First-principles data

Compound, System, Method, La–O(sulfuryl) bond length [Å], Length of the La–O(H) bond [Å], Shortest La–OH2 bond length [Å], Length of the longest lanthanum–water bond [Å]
aqueous [La(SO4)(OH)(H2O)6], "distorted dodecahedral, singlet, ligand bound by 1 sulfuryl O; ligand, in any protonation state: sulfate", B3LYP-D4/C-PCM with no outer waters, 2.556, 2.398, 2.638, 2.782